{"compound": "Zn2SO", "space_group": "P-4m2", "method": "PBEsol", "remark": "doubtful: the cell and its end members may not have kept one structure", "mixing energy relative to ZnS and ZnO in the F-43m structure [meV per atom]": 94.64}